Calculated properties

| formula | system | theory | result |
|---|---|---|---|
| rock-salt NaF (001) | 4.5 Å slab | DFT-LDA | ionisation energy 7.2 eV |
| FeCo | (110) thin film, around 10 angstroms thick, outermost iron swapped out for palladium | DFT (PBE) | E<sub>vac</sub> − E<sub>F</sub> 5.0 eV |